Computed values

B3LYP gives Sc2GaN3 (Immm) (-1.2% biaxial strain in the (001) plane) a calculated E$_{gap}$ of 2.30 eV. r2SCAN predicts that Ba2CrSbO6 (Fm-3m) has a net magnetization of 0.30 μ_B/atom. PBEsol gives InAl3P2As2 (R3m) (+2% biaxial strain in the (0001) plane, other dimensions held) an elastic strain energy of 9.881 meV/atom and an average of the two in-plane principal stresses (tension taken as positive) of 3.322 GPa. SevenNet-0 (machine-learned potential) predicts that ScZn2 (P-62m) (remark: doubtful: it relaxed to a cell whose proportions differ from the given one's by over 8%) has a Voigt–Reuss–Hill shear modulus of 19.70 GPa, a Young's modulus (Voigt–Reuss–Hill average) of 54.56 GPa, a C11 of 108.8 GPa, a C12 of 68.69 GPa, a C13 of 68.23 GPa and a C33 of 88.20 GPa.